First-principles data

BiSbTe3, free-standing 2D crystal by HSE06 → computed largest spacing between adjacent energy levels near the Fermi level 1.128 eV, computed energy separation between the highest filled and lowest empty states 1.128 eV
potassium sodium sulfide KNa5S6 in Amm2, neutral sodium vacancy defect (Vac_Na) (site 1 of 3), 36-atom simulation cell by HSE06 → computed largest spacing between adjacent energy levels near the Fermi level 1.627 eV, computed energy separation between the highest filled and lowest empty states 0.000 eV, net spin magnetisation per cell 1 μB, maximum atom-resolved spin moment 0.083 μB
ZrNCl, free-standing 2D crystal by HSE06@PBE → computed largest spacing between adjacent energy levels near the Fermi level 3.146 eV, computed energy separation between the highest filled and lowest empty states 3.146 eV
Sn3GeO8 in Pmmm, N substituting for O (site 4 of 4), 1 in 16 by HSE06@PBE → computed largest spacing between adjacent energy levels near the Fermi level 2.420 eV, computed energy separation between the highest filled and lowest empty states 2.420 eV, net spin magnetisation per cell 1 μB, maximum atom-resolved spin moment 0.299 μB
geikielite (MgTiO3) in R-3, Sb substituting for Mg, 1 in 8 by HSEsol → computed largest spacing between adjacent energy levels near the Fermi level 2.522 eV, computed energy separation between the highest filled and lowest empty states 0.000 eV, net spin magnetisation per cell 1 μB, maximum atom-resolved spin moment 0.126 μB [lab value: undoped MgTiO3 (geikielite, R-3): band gap 3.7 eV]
HfZrS2Se2 in P3m1, under +2.4% of biaxial strain in the (0001) plane by GGA-PBE → computed largest spacing between adjacent energy levels near the Fermi level 0.625 eV, computed energy separation between the highest filled and lowest empty states 0.625 eV
cubic Hf3N4 in I-43d, Si substituting for N, 1 in 16 by WC → computed largest spacing between adjacent energy levels near the Fermi level 0.326 eV, computed energy separation between the highest filled and lowest empty states 0.000 eV [lab value: undoped Hf3N4 (cubic (c-Hf3N4), I-43d): band gap 1.8 eV]
indium gallium nitride In2GaN3 in Pm, neutral nitrogen vacancy defect (Vac_N) (site 4 of 6), 24-atom simulation cell by vdW-DF-C09 → computed largest spacing between adjacent energy levels near the Fermi level 0.982 eV, computed energy separation between the highest filled and lowest empty states 0.000 eV
ordered MgS0.25Te0.75 in P3m1 by HSE06@PBE → computed largest spacing between adjacent energy levels near the Fermi level 2.590 eV, computed energy separation between the highest filled and lowest empty states 2.590 eV
Mo3WSe2Te6 in Pm, neutral selenium antisite on the tellurium site (Se_Te) (site 1 of 6), 24-atom simulation cell by HSE06 → computed largest spacing between adjacent energy levels near the Fermi level 1.215 eV, computed energy separation between the highest filled and lowest empty states 1.215 eV
magnesium cadmium zinc oxide MgCdZn2O4 in Pm, indium-for-zinc substitution (In_Zn) (site 2 of 2), 25% In doping by GGA-PBEsol → computed largest spacing between adjacent energy levels near the Fermi level 0.504 eV, computed energy separation between the highest filled and lowest empty states 0.000 eV
ordered Hf0.5Zr0.5O2 in P21/m by PBE0@PBE → computed largest spacing between adjacent energy levels near the Fermi level 6.953 eV, computed energy separation between the highest filled and lowest empty states 6.953 eV
ordered Sn0.5Ge0.5O in P4/nmm, ε_biaxial = -0.75%, strain plane (001) by HSE03 → computed largest spacing between adjacent energy levels near the Fermi level 1.251 eV, computed energy separation between the highest filled and lowest empty states 1.251 eV
ordered ZnS0.5Se0.5 in P3m1, iodine-for-selenium substitution (I_Se), 25% I doping, +1% biaxial strain in the (0001) plane by PBE+D3 → computed largest spacing between adjacent energy levels near the Fermi level 1.273 eV, computed energy separation between the highest filled and lowest empty states 0.000 eV
Bi2Sb2S3Te3, neutral tellurium vacancy defect (Vac_Te) (site 1 of 3) in a sheet, 20-atom simulation cell by HSE06@PBE → computed largest spacing between adjacent energy levels near the Fermi level 0.586 eV, computed energy separation between the highest filled and lowest empty states 0.586 eV
magnesium cadmium zinc oxide MgCd3Zn4O8 in Cm, neutral zinc vacancy defect (Vac_Zn) (site 3 of 3), 32-atom simulation cell by HSE06+D3(BJ)-ATM → computed largest spacing between adjacent energy levels near the Fermi level 1.057 eV, computed energy separation between the highest filled and lowest empty states 0.159 eV, net spin magnetisation per cell 2 μB, maximum atom-resolved spin moment 0.478 μB